First-principles data

Calculations on one adsorbed Ge atom on an Cu(110) substrate with PBEsol (remark: not checked against measurements) yield an energy change on adsorbing an isolated atom on the surface (negative if bound) of -4.925 eV. Calculations on a single W adatom on Mo(110) with Mg in a quarter of its top layer with r2SCAN+rVV10 (remark: this method missed its lab check on metal adatoms; the added element's arrangement is assumed) yield an energy change on adsorbing an isolated atom on the surface (negative if bound) of -6.651 eV. Calculations on one adsorbed Zn atom on an Rh(111) substrate with RPBE (remark: the same calculation in r2SCAN+rVV10 missed its lab check on metal adatoms) yield an energy change on adsorbing an isolated atom on the surface (negative if bound) of -1.234 eV. Calculations on a lone Pt adatom on 1.5% biaxially compressed Ni(111) with r2SCAN+rVV10 (remark: this method missed its lab check on metal adatoms) yield an energy change on adsorbing an isolated atom on the surface (negative if bound) of -5.042 eV. With HSE06+D3(BJ)//r2SCAN+rVV10, we obtain for a lone V adatom on Cl/Si(111) with every first-layer Si atom bearing one Cl (remark: the same calculation in r2SCAN+rVV10 missed its lab check on metal adatoms; the adatom is metastable, as it's lower once it enters or rearranges the surface; the program warned about an electronic state; may depend on the cell and k-mesh) an energy change on adsorbing an isolated atom on the surface (negative if bound) of -2.758 eV.